First-principles data

At the transition-state theory on ωB97M-V//r²SCAN+rVV10 level, the reaction O-H* + CoCp(CO)2 → O-Co(CO)2* + CpH (CoCp(CO)2 = dicarbonyl(cyclopentadienyl)cobalt) on a-Al2O3 (7.2 OH/nm²) (cell footprint 1.11 nm², gas pressure set to 10 Pa) (remark: r2SCAN+rVV10 missed its lab check on sticking probabilities; includes a surface proton's move; one patch of a glass that a learned potential made; the slab has a lower form) shows a log10 of the site-normalized net reaction rate in s⁻¹ at 150 °C, with competing channels neglected of -11.0, a log10 of the site-normalized net reaction rate in s⁻¹ at 250 °C, with competing channels neglected of -9.1, a log10 of the site-normalized net reaction rate in s⁻¹ at 350 °C, with competing channels neglected of -7.8 and a log10 of the site-normalized net reaction rate in s⁻¹ at 450 °C, with competing channels neglected of -6.9.

According to transition-state theory on optB88-vdW//r²SCAN+rVV10, the reaction O-H* + GeCl4 → O-GeCl3* + HCl on methylated amorphous SiO2 (a model of SiOCH), with 2.8 Si-CH3 and 1.4 OH per nm² (1.45 nm² cell, gas at 10 Pa) (remark: r2SCAN+rVV10 missed its lab check on sticking probabilities; one patch of a glass that a learned potential made; the slab may have a lower form) has a log10 of the site-normalized net reaction rate in s⁻¹ at 150 °C, with competing channels neglected of -5.8, a log10 of the site-normalized net reaction rate in s⁻¹ at 250 °C, with competing channels neglected of -4.8, a log10 of the site-normalized net reaction rate in s⁻¹ at 350 °C, with competing channels neglected of -4.1 and a log10 of the site-normalized net reaction rate in s⁻¹ at 450 °C, with competing channels neglected of -3.6.

At the transition-state theory on optB88-vdW//r²SCAN+rVV10 level, the reaction O-H* + Hf(MeCp)2Me(OMe) → O-Hf(MeCp)2(OMe)* + CH4 (Hf(MeCp)2Me(OMe) = methoxo(methyl)bis(methylcyclopentadienyl)hafnium) on a-Ta2O5 (4.7 OH/nm²) (cell footprint 1.27 nm², gas pressure set to 10 Pa) (remark: r2SCAN+rVV10 missed its lab check on sticking probabilities; one patch of a glass that a learned potential made; the adsorbed molecule has a nearly broken bond; the slab has a lower form) shows a log10 of the site-normalized net reaction rate in s⁻¹ at 150 °C, with competing channels neglected of 4.1, a log10 of the site-normalized net reaction rate in s⁻¹ at 250 °C, with competing channels neglected of 4.1, a log10 of the site-normalized net reaction rate in s⁻¹ at 350 °C, with competing channels neglected of 4.0 and a log10 of the site-normalized net reaction rate in s⁻¹ at 450 °C, with competing channels neglected of 3.9.

At the transition-state theory on r²SCAN+rVV10 level, the reaction HfCp(NMe2)3 → C11H22HfN3* + H* (by C-H scission; HfCp(NMe2)3 = (cyclopentadienyl)tris(dimethylamido)hafnium) at a full inhibitor layer of acetylacetone (enol) (bound by Hacac → C5H7O2* + ½ H2; 2.5 per nm²), less one molecule per cell, on clean (0001) facet of Ru (cell footprint 1.57 nm², gas pressure set to 10 Pa) (remark: not checked against measurements; assumes that the H is carried off; with estimated vibrations) shows a log10 of the site-normalized net reaction rate in s⁻¹ at 150 °C, with competing channels neglected of 1.4, a log10 of the site-normalized net reaction rate in s⁻¹ at 250 °C, with competing channels neglected of -0.2 and a log10 of the site-normalized net reaction rate in s⁻¹ at 350 °C, with competing channels neglected of -1.3.